Simulation summary

SevenNet-0 (machine-learned potential) run on cubic strontium hexafluorogermanate (SrGeF6) [Fm-3m] finished: formation energy = -3.03 eV atom⁻¹
r2SCAN run on tetragonal IrMnTiHf [P4mm] finished: formation energy = -0.61 eV atom⁻¹
r2SCAN run on orthorhombic W3Ta2Nb [Amm2] finished: formation energy = -0.06 eV atom⁻¹
optB88-vdW run on orthorhombic Y4S3O4 [Amm2] (remark: doubtful: it includes the strain energy of another functional's geometry) finished: formation energy = -3.22 eV atom⁻¹
LDA run on hexagonal Ti4C2GeZn [P-6m2] (remark: doubtful: it includes the strain energy of another functional's geometry) finished: formation energy = -0.75 eV atom⁻¹
r2SCAN+D3(BJ) run on monoclinic SnZrHfSe5Te [Cm] finished: formation energy = -1.09 eV atom⁻¹
LAK run on rhombohedral HfCaSb2 [R3m] (remark: doubtful: it includes the strain energy of another functional's geometry) finished: formation energy = -0.67 eV atom⁻¹
PET-MAD-S 1.6 (machine-learned potential) run on orthorhombic TiAg2Cs2S4 [C222] finished: formation energy = -1.21 eV atom⁻¹